DFT results

[DFT-PBE] Ca5Sb3 (P63/mcm): total magnetic moment per atom = 0.10 Bohr magnetons per atom
[DFT-PBEsol] HgAgTlTeSe (No. 62): total magnetic moment per atom = 0.00 Bohr magnetons per atom
[DFT-PBE] CrLiF4 (No. 14): total magnetic moment per atom = 0.50 Bohr magnetons per atom
[DFT-r2SCAN] Mn3PdRh2Te3 (Imm2): total magnetic moment per atom = 1.46 Bohr magnetons per atom
[DFT-r2SCAN] EuGeSi (No. 109): total magnetic moment per atom = 0.00 Bohr magnetons per atom
[DFT-r2SCAN] MgCaBaTe3 (No. 63): total magnetic moment per atom = 0.00 Bohr magnetons per atom
[DFT-PBE] CrPdRbF6 (No. 216): total magnetic moment per atom = 0.53 Bohr magnetons per atom
[DFT-r2SCAN] BeNaSb (No. 194): total magnetic moment per atom = 0.00 Bohr magnetons per atom
[DFT-r2SCAN] CuLi2CsF5 (No. 15) (remark: the magnetic order is undecided): total magnetic moment per atom = 0.11 Bohr magnetons per atom
[DFT-PBE] TiBeC (P4/nmm): total magnetic moment per atom = 0.00 Bohr magnetons per atom
[DFT-r2SCAN] Ru2Ti7B2 (No. 65): total magnetic moment per atom = 0.00 Bohr magnetons per atom
[DFT-r2SCAN] KAgF3 (P21/c) (remark: the magnetic order is undecided): total magnetic moment per atom = 0.00 Bohr magnetons per atom
[r2SCAN+D4] C5H9O3NS (No. 1): total magnetic moment per atom = 0.00 Bohr magnetons per atom
[r2SCAN+U] VTl2F6 (No. 12) (remark: the magnetic order is undecided): total magnetic moment per atom = 0.11 Bohr magnetons per atom
[DFT-r2SCAN] V3SbH (No. 40): total magnetic moment per atom = 0.00 Bohr magnetons per atom
[HSEsol] MgBaTeSe (No. 186): total magnetic moment per atom = 0.00 Bohr magnetons per atom
[DFT-PBE] BiTlSe2 (No. 166): total magnetic moment per atom = 0.00 Bohr magnetons per atom
[DFT-r2SCAN] Bi2Ca4O7 (No. 3): total magnetic moment per atom = 0.00 Bohr magnetons per atom
[DFT-r2SCAN] Pt2PdCo2 (No. 92): total magnetic moment per atom = 1.07 Bohr magnetons per atom
[r2SCAN+rVV10] PaNa3Se4 (No. 217): total magnetic moment per atom = 0.00 Bohr magnetons per atom
[r2SCAN+U] Cs3CoO5 (No. 74): total magnetic moment per atom = 0.00 Bohr magnetons per atom
[DFT-PBE] TaNa4O4Cl (No. 15): total magnetic moment per atom = 0.00 Bohr magnetons per atom
[r2SCAN+rVV10] Ag2Na5Cl7 (No. 166): total magnetic moment per atom = 0.00 Bohr magnetons per atom
[DFT-r2SCAN] NaAsF6 (No. 225): total magnetic moment per atom = 0.00 Bohr magnetons per atom
[r2SCAN+U] Ti5Ba2O9 (No. 25): total magnetic moment per atom = 0.00 Bohr magnetons per atom
[DFT-HSE06] ferroelectric Al2BaO4: total magnetic moment per atom = 0.00 Bohr magnetons per atom
[DFT-r2SCAN] Ir3Th2Si5 (No. 72): total magnetic moment per atom = 0.00 Bohr magnetons per atom
[DFT-r2SCAN] TlNbWO6 (Ima2): total magnetic moment per atom = 0.00 Bohr magnetons per atom
[DFT-PBE] YCr4Al8 (I4/mmm): total magnetic moment per atom = 0.00 Bohr magnetons per atom
[DFT-r2SCAN] 12442-type Fe4Ca2KAs4F2: total magnetic moment per atom = 0.00 Bohr magnetons per atom
[DFT-r2SCAN] CaMg (Pm-3m): total magnetic moment per atom = 0.00 Bohr magnetons per atom
[DFT-r2SCAN] PbSmCs (No. 129) (remark: 4f moments left out): total magnetic moment per atom = 0.00 Bohr magnetons per atom